Computed values

Compound  Space group  Method  Result
hexagonal ScPd6Si4  P-6m2, hexagonal  r²SCAN  mean Bader charge (Sc) 1.64 e; mean Bader charge (Pd) -0.63 e; mean Bader charge (Si) 0.54 e
orthorhombic LaIrPtAl5  Imm2, orthorhombic  r²SCAN  permittivity at 633 nm (ε1) -2.3; permittivity at 633 nm (ε2) 19